Simulation summary

transition-state theory on HSE06-D3(BJ)//r²SCAN+rVV10 predicts that the reaction SiH2Cl2(g) → SiH2Cl* + Cl* (dissociative adsorption) at the two atoms of one dimer (bare Ge and bare Ge) on H-terminated Si(001)-(2×1) except at the reaction site (in-plane supercell area 2.36 nm²) (remark: r2SCAN+rVV10 missed its lab check on barriers) has a log10 of the rate constant of crossing the barrier in s⁻¹ (from the adsorbed state, 800 °C) of 10.4 and a log10 of the rate constant of crossing the barrier in s⁻¹ (from the adsorbed state, 1000 °C) of 10.6.
transition-state theory on r²SCAN+rVV10 predicts that the reaction O-H* + SiH(NMe2)3 → O-SiH(NMe2)2* + HNMe2 (first ligand exchange) on bixbyite-structure In₂O₃(111) surface hydroxylated with 3.4 bridge-bonded OH per nm² (in-plane supercell area 1.78 nm²) (remark: this method missed its lab check on barriers) has a log10 of the rate constant of crossing the barrier in s⁻¹ (from the adsorbed state, 100 °C) of 5.4, a log10 of the rate constant of crossing the barrier in s⁻¹ (from the adsorbed state, 200 °C) of 6.8, a log10 of the rate constant of crossing the barrier in s⁻¹ (from the adsorbed state, 300 °C) of 7.6 and a log10 of the rate constant of crossing the barrier in s⁻¹ (from the adsorbed state, 400 °C) of 8.3.
transition-state theory on ωB97M-V//r²SCAN+rVV10 predicts that the reaction O-Si(SiCl3)Cl2* + H2O → O-Si(SiCl3)Cl(OH)* + HCl (co-reactant's ligand exchange; following O-H* + Si2Cl6 → O-Si(SiCl3)Cl2* + HCl; the grafted Si is bonded to one O of the surface; SiCl3 = trichlorosilyl) on amorphous InGaZnO₄ with a surface OH concentration of 6.9 per nm² (in-plane supercell area 1.16 nm²) (remark: r2SCAN+rVV10 missed its lab check on barriers; one patch of a glass that a learned potential made) has a log10 of the rate constant of crossing the barrier in s⁻¹ (from an intermediate, 300 °C) of 5.9 and a log10 of the rate constant of crossing the barrier in s⁻¹ (from an intermediate, 400 °C) of 7.0.
transition-state theory on HSE06-D3(BJ)//r²SCAN+rVV10 gives the etch step (*O)3SiF + HF(g) + H2O(g) → (*O)2SiF2 + *OH + H2O(g) (HF breaking the Si-O back bond, with H2O as the proton's relay) on amorphous SiO₂ (4.1 OH/nm²) (reactant-state bonds at one Si centre: r(Si–F) = 1.58 Å, r(Si–O) = 1.60/1.61/1.63 Å, cell area = 1.45 nm²) (remark: r2SCAN+rVV10 missed its lab check on barriers; one patch of a glass that a learned potential made; one site of one small amorphous model; the reference surface relaxed to a lower form; the surface is metastable, as it has a lower form) a log10 of the rate constant of crossing the barrier in s⁻¹ (from the adsorbed state, 25 °C) of -3.7, a log10 of the rate constant of crossing the barrier in s⁻¹ (from the adsorbed state, 250 °C) of 2.7 and a log10 of the rate constant of crossing the barrier in s⁻¹ (from the adsorbed state, 600 °C) of 6.0.